First-principles data

## clean Si(001)-2×1, with one As atom just under the site, reaction BH3(g) → BH2* + H* (dissociative adsorption) at the two atoms of one dimer (bare Si and bare Si), 2.36 nm² cell
r2SCAN+rVV10 results
remark: this method missed its lab check on barriers
ΔE‡ (from the adsorbed state): 0.15 eV
E$_{TS}$ − E(separated reactants): -1.90 eV
reverse reaction barrier: 0.05 eV

## W (110), bare, RuO4 adsorbed, 1.13 nm² cell, gas at 10 Pa
transition-state theory on r2SCAN+rVV10 results
remark: a lower, reacted state exists
log10 of the equilibrium site occupancy (fraction of sites) by the intact molecule at 250 °C, neglecting reactions: 0.0

## hexagonal GaN, Ga-site Gd (Gd$_{\mathrm{Ga}}$), neutral, averaged over directions
HSE06 (partly with r2SCAN force constants) + T-matrix and Boltzmann transport results
remark: the same calculation in r2SCAN missed its lab check; from a small supercell, whose images affect the defect strongly
concentration of defects at which the phonon thermal conductivity at 300 K falls by 10%: 2.9e+18 per cm³
concentration of defects at which the phonon thermal conductivity at 300 K falls by 50%: 6e+19 per cm³

## elementary step CHC* + * → C2* + H* on Ru(10$\bar{1}$1)
harmonic transition-state theory on r2SCAN+rVV10//rev-vdW-DF2 results
remark: the same calculation in rev-vdW-DF2 missed its lab check on barriers
log10 of the forward rate constant in s⁻¹ at 200 °C: -0.4
log10 of the forward rate constant in s⁻¹ at 300 °C: 2.0
log10 of the forward rate constant in s⁻¹ at 400 °C: 3.7
lg(k$_{rev}$/s⁻¹) at 300 °C, site-normalised, unit coverages: 3.8

## a-SiOCN containing 11 at.% H (Si$_{40}$O$_{40}$N$_{18}$C$_{10}$H$_{14}$ cell), reaction Si-N + H2O → Si-OH + H-N of one molecule with one Si-N bond, at the bond with the lowest transition state found
r2SCAN on r2SCAN+rVV10 geometries results
remark: barely checked against measurements; the glass is a bond-switching model; probably about 0.2 eV too low, to judge by coupled cluster on molecules; the attacked bond doesn't fully break
E$_{a}$ (from the molecule's lowest state next to the bond): 0.80 eV

## SiF$_{3}$N(CH$_{3}$)$_{2}$ on Si-terminated Mo$_{3}$Si(110)
rev-vdW-DF2 results
d_C–N of the adsorbed species: 1.48 Å
d_N–Si of the adsorbed species: 1.73 Å
longest Si-F bond length in the adsorbate: 1.59 Å

## Co(cyclo[CCHCHCHCH]) adsorbed on Co/Si-terminated CoSi(100) precovered with 13.7 Si per nm², 1.17 nm² cell
rev-vdW-DF2 results
remark: the surface itself rearranges
net adsorbate charge (Bader partitioning of the electron density): -0.95 e
work function shift upon adsorption: -0.42 eV
highest harmonic wavenumber of the adsorbate: 3142 1/cm

## amorphous In-Ga oxide (In:Ga = 1:2), 108 O atoms, defect-free, quenched sample 1
r²SCAN results
remark: not checked against measurements; a learned potential made the glass
standard deviation of per-atom O 1s binding-energy shifts in the initial-state approximation: 0.38 eV
most negative O 1s core-level binding-energy shift from the average (initial-state approximation): -1.12 eV
max. initial-state O 1s BE shift (vs. the mean of these O atoms): 0.63 eV

## Zr-Cd compound ZrCd (P4/nmm)
RPBE results
cell parameter a: 3.149 Å
lattice constant c: 9.264 Å
experiment: a = 3.124, c = 8.75 Å (B11)

## Mo (110), bare, reaction C4H11OSi* + H2 → SiMe3(OMe) + H* at a full inhibitor layer of methoxytrimethylsilane (bound by SiMe3(OMe) → SiC4H11O* + ½ H2; 2.6 per nm²), 1.54 nm² cell, gas at 10 Pa
transition-state theory on optB88-vdW//r2SCAN+rVV10 results
remark: r2SCAN+rVV10 missed its lab check on layers' densities and losses; a barrierless path may exist; a higher saddle may lie on the way; a lower path may exist; the adsorbed molecule has a nearly broken bond; the saddle covers only part of the step
Arrhenius activation energy of the surface reaction starting from the adsorbed state at 250 °C: 0.55 eV
log10 of the forward rate constant from the adsorbed state (s⁻¹) at 250 °C: 6.4

## isolated slab with 3 metal-atom layers built from bulk ferroelectric Pca21 HfO$_{2}$ in the (001) orientation, polar axis c, with 2 H2O taken up on each face and 1 × (H⁺ taken off on the positive face and H⁺ added on the negative face) per 26 Å² cell
PBEsol on r2SCAN+rVV10 geometries results
remark: not checked against measurements; sensitive to the arrangement of H
vacuum-level shift on going from the negatively to the positively polarised face: 0.46 eV

## reactant-side complex on the gas-phase potential energy surface for MoO$_{2}$Br$_{2}$ + Si(NH$_{2}$)$_{4}$ → MoO(OSi(NH$_{2}$)$_{3}$)(NH$_{2}$)Br$_{2}$, singlet; second reactant: a molecular model of an amino group; surface modeled: silicon nitride
r2SCAN-D4//ωB97X-D3(BJ) results
remark: not checked against measurements
enthalpy relative to the separated reactants at 298 K: -92.7 kJ mol⁻¹

## hydroxylated α-Al$_{2}$O$_{3}$ (0001) facet with bridge-bonded OH at a surface concentration of 15.3/nm², Al atom (in C3H7AlO; bonded to O, and to 3 O of the surface) of the adsorbed product of the step O-H* + O-AlMe(OiPr)* → (O)2Al(OiPr)* + CH4 (earlier: AlMe2(OiPr) monomer binds at O-H and loses Me as CH4), coverage 0.73 per nm²
r2SCAN+rVV10 results
remark: the product may have lower forms
internuclear distance of the aluminum-oxygen bond: 1.69 Å
shortest adsorbate–surface Al–O distance: 1.74 Å
d$_{max}$(Al–O_surf): 1.85 Å
z − z(top heavy atom of the adsorbate-free surface): 1.0 Å

## the aqueous cleavage of the Si-O bond of Si(OSiH3)2(CH3)-OSiH3 (a cluster model of a low-k organosilicate) by OH⁻ with N(CH3)4⁺, 3 further explicit waters, etchant at 1 mol/L, its parts already together, associative path
ωB97M-V/SMD//B3LYP-D4 results
remark: this method missed its lab check
reactant complex (RC) electronic energy relative to infinitely separated reactants: -37.2 kJ mol⁻¹
relative electronic energy of TS1 (Si–O bond forming, separated reactants = 0): -24.8 kJ mol⁻¹
ΔE$_{el}$(separated reactants → intermediate adduct): -72.4 kJ mol⁻¹
ΔE(TS2, Si–O cleavage) relative to separated reactants: -52.6 kJ mol⁻¹
E$_{el}$(product complex) − E$_{el}$(separated reactants): -80.7 kJ mol⁻¹

## nickel silicide NiSi$_{2}$ (Fm$\bar{3}$m), freestanding 0.62-nm-thick (111)-oriented thin film, 6 atomic layers, both faces Si-terminated and cut 0.78 Å above the next Ni layer, with 8 Cl atoms/nm² adsorbed in an ordered layer on the top face
r²SCAN results
remark: this method missed its lab check on elements' work functions
WF (avg. of top and bottom faces): 5.65 eV

## phosphosilicate glass (P/Si molar ratio 0.125, simulated as Si$_{32}$P$_{4}$O$_{74}$), reaction Si-O + HCl → Si-Cl + H-O of one molecule with one Si-O bond, at one 1.63 Å bond picked as typical, with the attacked Si bonded to 4 O, and the leaving O to 2 Si at an angle of 156° to the bond
PBE0-D3(BJ) on r2SCAN+rVV10 geometries results
remark: not checked against measurements; the glass is a bond-switching model
insertion energy of the intact molecule from the gas phase to a site beside the bond in the empty glass: -0.45 eV

## Si(111), with one H on each top Si atom, etch step (*Si)3SiH + HF(g) + H2O(g) → (*Si)2SiHF + *SiH + H2O(g) (HF breaking the Si-Si back bond, with H2O as the proton's relay), 1.15 nm² cell
transition-state theory on HSE06-D3(BJ)//r2SCAN+rVV10 results
remark: r2SCAN+rVV10 missed its lab check on barriers
log10(k/s⁻¹) from the adsorbed state at 25 °C: -25.5
log10(k/s⁻¹) from the adsorbed state at 250 °C: -10.0
log10(k/s⁻¹) from the adsorbed state at 600 °C: -1.7

## gallium phosphide GaP (F$\bar{4}$3m), coherent twin interface on the (111) plane, a rotation twin, with 2×10²⁰ free electrons per cm³
LDA on r2SCAN geometries results
remark: not checked against measurements
fault energy per unit area: 16.5 mJ/m²

## elementary step BBB* + * → B2* + B* on Ir(111)
harmonic transition-state theory on optB88-vdW//rev-vdW-DF2 results
remark: the same calculation in rev-vdW-DF2 missed its lab check on barriers
log10 of the forward rate constant in s⁻¹ at 200 °C: 6.1
log10 of the forward rate constant in s⁻¹ at 300 °C: 7.3
log10 of the forward rate constant in s⁻¹ at 400 °C: 8.2
lg(k$_{rev}$/s⁻¹) at 300 °C, site-normalised, unit coverages: 6.1

## Σ51 (551)/[1$\bar{1}$0] symmetric tilt boundary of FCC Ag
RPBE results
remark: the same calculation in r2SCAN missed its lab check
grain boundary energy per unit area: 0.364 J/m²

## process TiH$_{3}$Cl(g) + e⁻ → TiH$_{3}$(g) + Cl⁺(g) + 2e⁻
B2GP-PLYP-D3(BJ)//ωB97X-D3(BJ) results
remark: not checked against measurements
thermodynamic threshold (T = 0 K): 17.38 eV

## InGaZnO$_{4}$ (amorphous, 6.9 surface OH per nm²), reacted HBr (split into Br (on Ga) and H (on O)), coverage 0.86 per nm²
r2SCAN on r2SCAN+rVV10 geometries results
remark: one small patch, and a learned potential made the glass; the surface is metastable, as it has a lower form; other products may be lower
vacuum level with the adsorbate relative to that of the adsorbate-free surface: 0.37 eV

## free pair of neutral magnesium and vanadium atoms, lowest electronic state found, relative to the separate atoms
scalar-relativistic MP2 results
remark: not checked against measurements; less sure, as one determinant describes the pair poorly
interatomic potential energy U(r) at r = 0.8 Å: 148.4 eV
interatomic potential energy U(r) at r = 1.3 Å: 18.96 eV
interatomic potential energy U(r) at r = 1.4 Å: 13.01 eV

## amorphous In-Ga oxide (In:Ga = 1:1), O atom (bonded to 2 In and 1 Ga at 1.85 to 2.22 Å), defect-free, quenched sample 2
r²SCAN results
remark: such values missed their lab check; a learned potential made the glass; the sign means little, as η is near 1
¹⁷O quadrupole coupling C_Q (eQV_zz/h): 2.87 MHz
quadrupolar asymmetry: 0.93

## BaTiO$_{3}$(001) thin-film capacitor (polar tetragonal P4mm phase) with TiN(001) electrodes at zero bias (short circuit), 16 cation planes thick, ending in TiO2 below and BaO above, rock-salt TiN strained to fit the film, abrupt single-domain model, polarized away from the top interface, planes counted from the interface that the polarization points away from
r2SCAN+rVV10 results
remark: not checked against measurements; the electrode is strained by up to 6.1%
local density of states at the Fermi energy in cation plane 1: 0.018 per eV per cation
local density of states at the Fermi energy in cation plane 2: 0.15 per eV per cation
local density of states at the Fermi energy in cation plane 3: 0.0040 per eV per cation
local density of states at the Fermi energy in cation plane 4: 0.56 per eV per cation
local density of states at the Fermi energy in cation plane 5: 0.0060 per eV per cation
local density of states at the Fermi energy in cation plane 6: 0.40 per eV per cation

## gas-phase dissociative electron attachment e⁻ + Al(OMe)3 → Al(OMe)2 + OCH3⁻
CCSD(T)//ωB97X-D3(BJ) results
remark: not checked against measurements
thermodynamic threshold (T = 0 K): 3.43 eV

## interstitial H near the interface of nitrided SiO2 on 4H-SiC(11-20), 6.8 Å into the 4H-SiC from interface 2, bonded to 1 C at charge +1, bonded to 4 Si at charge -1
HSE results
remark: one site in one model; this method missed its lab check
trap energy E$_{T}$ − E$_{V}$ for the +1/-1 transition, with E$_{V}$ of 4H-SiC: 1.80 eV
+1/-1 transition level below the CBM of 4H-SiC: 1.33 eV
(+1/-1) charge transition level above the VBM of amorphous SiO$_{2}$: 4.40 eV
CTL (+1/-1) depth below the a-SiO$_{2}$ CBM: 3.08 eV

## amorphous InGaZnO_x (In/Ga/Zn molar ratio 3/1/2), Ga atom (bonded to 4 O; 2.29 Å from the defect) at an O vacancy (charge +2; the missing O was bonded to 1 In, 2 Ga and 1 Zn; nearest metals Zn at 2.0 Å, In at 2.1 Å, Ga at 2.2 Å, Ga at 2.3 Å and In at 3.7 Å)
r²SCAN results
remark: such values missed their lab check; a learned potential made the glass; includes a lasting rearrangement of the glass
⁷¹Ga QCC (C_Q): 29.8 MHz
quadrupolar asymmetry: 0.12

## the (11-23)[1-100] symmetric tilt grain boundary in hcp Re
r²SCAN results
remark: not checked against measurements
ideal work of separation: 5.97 J/m²

## a-SiO$_{2}$ with an OH site density of 4.1 sites/nm², reaction Mo(CO)6 → Mo(CO)5* + CO at a full inhibitor layer of trimethoxy(phenyl)silane (bound by SiPh(OMe)3 + H* → SiC8H11O2* + CH4O; 2.1 per nm²), 1.45 nm² cell, gas at 10 Pa
transition-state theory on r2SCAN+rVV10 results
remark: not checked against measurements; from a constrained structure, not a true saddle; one patch of a glass that a learned potential made; the slab has a lower form; with estimated vibrations
log10(ν / s⁻¹) of the reaction out of the adsorbed state at 250 °C: 12.1
log10 of the forward rate constant from the adsorbed state (s⁻¹) at 250 °C: -4.9

## the gas-phase reaction InMe3(SMe2) → InMe3 + Me2S
r2SCAN-D4//PBE0-D3(BJ) results
remark: this method missed its lab check
bond dissociation energy at 298 K (as an enthalpy): 56.7 kJ mol⁻¹

## BN (F$\bar{4}$3m), H hopping between interstitial positions, path: the lowest for long-range travel, charge -1
r²SCAN results
remark: not checked against measurements
lowest principal value of the migration dipole tensor, P$_{saddle}$ − ⟨P$_{ground}$⟩ with the ground state averaged over its orientations (positive when it dilates the lattice): -12.8 eV
middle eigenvalue of ΔP = P$_{saddle}$ − ⟨P$_{ground}$ state⟩, with ⟨ ⟩ the average over orientations (positive for lattice expansion): -2.1 eV
maximum eigenvalue of the elastic dipole difference P$_{saddle}$ − ⟨P$_{gs}$⟩, with ⟨ ⟩ the average over orientations (positive = expansive): 29.8 eV